formula & space group & case & theory & remark & result \\
\hline
Bi1 Nb1 O4 & Cmmm, orthorhombic & - & LDA & doubtful: it includes the strain energy of another functional's geometry & E_form -2.3 eV atom⁻¹ \\
IrRhCo8 & P3m1 & +0.75% biaxial strain in the (0001) plane & PBE & - & volume per atom 12 Å³/atom \\
Mo1 N3 Ta2 & P-6, hexagonal & - & TPSS & doubtful: it includes the strain energy of another functional's geometry & E_form -0.8 eV atom⁻¹ \\
Re2WMoO12 & P4mm & +1.6% biaxial strain in the (001) plane, other dimensions held & CHGNet 0.3.0 (machine-learned potential) & - & total energy per atom referenced to zero strain 11.06 meV/atom; average in-plane stress (tensile positive) 7.722 GPa \\
Ge4 S1 Se1 Te2 & Pmm2, orthorhombic & - & PBE & - & E_form -0.1 eV atom⁻¹ \\
P2 Se3 & R-3m, rhombohedral & - & PBE+D3(BJ) & - & theoretical density 4.930 g/cm3; average nearest-neighbor distance ⟨d_NN⟩ 2.547 angstrom; length of lattice vector a 3.610 angstrom; lattice parameter c 26.76 angstrom; ⟨d_NN⟩ (P site, 6-fold coordination) 2.586 angstrom \\
Co5 Pd1 & Amm2, orthorhombic & (001) plane strained biaxially by +3%, remaining dimensions unchanged & PBEsol & - & net spin moment 1.5 μ_B/atom \\
HfSiSe4 & P-4m2 & - & PW91 & - & E_form -0.5 eV atom⁻¹ \\
N1 W1 & P63mc, hexagonal & (10-10) in-plane biaxial strain of -1.2% & PET-OMat-S (machine-learned potential) & - & total energy per atom referenced to zero strain 5.193 meV/atom; average in-plane stress (tensile positive) -5.618 GPa \\
Ge1 Si1 Ta2 & Pmmm, orthorhombic & - & PBE+SOC & - & electronic density of states near the Fermi level (within about 0.2 eV) 0.437 states/eV per atom; mean carrier speed at the Fermi energy 7.394 10⁵ m/s \\
Cu1 O6 Zn5 & P3m1, trigonal & - & PBE & - & highest spin magnetic moment among all atomic sites 0.303 μB \\
Ga3AsSb2 & I-4m2 & -2.4% uniaxial strain along [001] & PBEsol & doubtful: differences from other cells or methods may come from unequal k-meshes, smearings or other settings & wavenumber of the lowest-lying optical phonon at the Brillouin zone centre (negative if imaginary) 50.99 cm⁻¹ \\